Simulation summary

compound; space group; system; method; result; measured
V2Ni13; P-1; -; r2SCAN meta-GGA; "lattice constant a 4.281 Å; unit-cell parameter b 6.028 Å; cell length c 6.536 Å; calculated density 9.007 g/cm3; mean nearest-neighbour distance 2.441 Å; separation of the closest pair of atoms 2.434 Å"; -
Ta3B2; P4/mbm, #127; substitutional Se on the B site (SeB), 1 in 12; r2SCAN meta-GGA; "lattice constant a 6.238 Å; cell length c 3.317 Å; average distance from the impurity site to its closest neighbour 2.267 Å; relative variation of the volume per atom 2.731 %"; -
Al3Ag4; Immm, #71; -; r2SCAN meta-GGA; "lattice constant a 3.019 Å; unit-cell parameter b 3.847 Å; cell length c 19.70 Å"; -
chalcopyrite CdGeP2; -; substitutional Ag on the Ge site (AgGe), 1 in 8; r2SCAN meta-GGA; "lattice constant a 5.739 Å; cell length c 10.98 Å; average nearest-neighbor distance at the 4-coordinate dopant site 2.433 Å; relative variation of the volume per atom 0.690 %"; -
SnCs2Cl3Br; I4mm, #107; substitutional Sb on the Sn site (SbSn), 1 in 5; r2SCAN meta-GGA; "lattice constant a 5.583 Å; cell length c 17.64 Å; average nearest-neighbor distance at the 6-coordinate dopant site 2.825 Å; relative variation of the volume per atom 0.309 %"; -
LuYLa2O6; P21/c, #14; substitutional Mg on the Lu site (MgLu), 1 in 4; r2SCAN meta-GGA; "lattice constant a 5.819 Å; unit-cell parameter b 6.024 Å; cell length c 10.20 Å; average nearest-neighbor distance at the 6-coordinate dopant site 2.158 Å; relative variation of the volume per atom -1.506 %"; -
PtMoVTi; F-43m, #216; -; r2SCAN meta-GGA; "lattice constant a 6.184 Å; calculated density 10.95 g/cm3; mean nearest-neighbour distance 2.678 Å; separation of the closest pair of atoms 2.678 Å"; -
BaSi2; P6/mmm; Cs substituting for Ba, 1 in 12; DFT (PBEsol); "lattice constant a 4.081 Å; cell length c 5.065 Å; average nearest-neighbor distance at the 12-coordinate dopant site 3.527 Å; relative variation of the volume per atom 0.971 %"; -
NbInO4; P2/c, #13; substitutional Pt on the In site (PtIn), 1 in 8; HSE06 hybrid DFT; "lattice constant a 4.827 Å; unit-cell parameter b 5.795 Å; cell length c 5.132 Å; average nearest-neighbor distance at the 6-coordinate dopant site 2.109 Å; relative variation of the volume per atom -0.427 %"; -
Ti2Ge; I4/mmm, #139; substitutional Sn on the Ge site (SnGe), 1 in 10; r2SCAN meta-GGA; "lattice constant a 3.699 Å; cell length c 14.42 Å; average nearest-neighbor distance at the 9-coordinate dopant site 2.793 Å; relative variation of the volume per atom 1.773 %"; -
α-MoO3; -; substitutional Ge on the Mo site (GeMo), 25% Ge; r²SCAN+rVV10; "lattice constant a 13.61 Å; unit-cell parameter b 3.654 Å; cell length c 3.879 Å; average nearest-neighbor distance at the 4-coordinate dopant site 1.864 Å; relative variation of the volume per atom -2.498 %"; -
zinc-blende CdTe; F-43m; -; DFT (PBEsol); lattice constant a 6.488 Å; a = 6.477 Å (sphalerite, 298 K)
NiRu3Sc2; R-3m, #166; substitutional Zr on the Sc site (ZrSc), 1 in 8; r2SCAN meta-GGA; "lattice constant a 5.093 Å; cell length c 12.42 Å; average nearest-neighbor distance at the 16-coordinate dopant site 3.019 Å; relative variation of the volume per atom 0.195 %"; -
Cu5Ag; Cmmm, #65; -; r2SCAN meta-GGA; "lattice constant a 3.683 Å; unit-cell parameter b 10.98 Å; cell length c 3.693 Å; calculated density 9.466 g/cm3; mean nearest-neighbour distance 2.541 Å; separation of the closest pair of atoms 2.507 Å"; -
Pt5Rh7; C2/m, #12; substitutional Au on the Pt site (AuPt) (next to 3 Pt and 9 Rh), 10% Au; r2SCAN meta-GGA; "lattice constant a 11.62 Å; unit-cell parameter b 3.853 Å; cell length c 8.664 Å; average nearest-neighbor distance at the 12-coordinate dopant site 2.760 Å; relative variation of the volume per atom 0.618 %"; -
CrRb2F5; P4/mmm, #123; substitutional S on the F site (SF) (2-fold site), 1 in 20; r2SCAN meta-GGA; "lattice constant a 6.369 Å; cell length c 3.973 Å; average nearest-neighbor distance at the 2-coordinate dopant site 2.235 Å; relative variation of the volume per atom 7.389 %"; -
La4SiAs2Se; P2/m, #10; substitutional P on the Si site (PSi), 25% P; r2SCAN meta-GGA; "lattice constant a 7.568 Å; unit-cell parameter b 4.373 Å; cell length c 7.577 Å; average nearest-neighbor distance at the 6-coordinate dopant site 3.064 Å; relative variation of the volume per atom -0.565 %"; -
ZrTe2; C2/m, #12; substitutional Bi on the Te site (BiTe), 1 in 24; r²SCAN+D3(BJ); "lattice constant a 6.910 Å; unit-cell parameter b 3.968 Å; cell length c 7.358 Å; average nearest-neighbor distance at the 3-coordinate dopant site 2.990 Å; relative variation of the volume per atom -0.211 %"; -
FeCoHfSi2; I-4m2; -; DFT (PBEsol); "lattice constant a 3.751 Å; cell length c 9.317 Å"; -
ordered In0.25Ga0.25Al0.5N; I-42m, #121; -; r2SCAN meta-GGA; "lattice constant a 4.564 Å; cell length c 9.057 Å"; -
GaCu2Pt9; P4/mmm, #123; -; r2SCAN meta-GGA; "lattice constant a 3.891 Å; cell length c 11.58 Å"; -
SnSi5C6; P-4m2, #115; substitutional Bi on the Sn site (BiSn), 1 in 4; r2SCAN meta-GGA; "lattice constant a 3.160 Å; cell length c 13.53 Å; average nearest-neighbor distance at the 4-coordinate dopant site 2.206 Å; relative variation of the volume per atom 0.760 %"; -
β1-AlCu3; Fm-3m, #225; substitutional Mn on the Al site (MnAl), 1 in 8; r2SCAN meta-GGA; "lattice constant a 5.789 Å; average nearest-neighbor distance at the 8-coordinate dopant site 2.541 Å; relative variation of the volume per atom 0.364 %"; -
Ga4BP4Sb; -; (11-20) film, about 8 Å thick (on the ordered crystal's own axes); DFT (PBEsol); "lattice constant a 6.588 Å; unit-cell parameter b 15.96 Å; mean nearest-neighbour distance 2.259 Å; thickness between the outermost atoms 7.037 Å"; -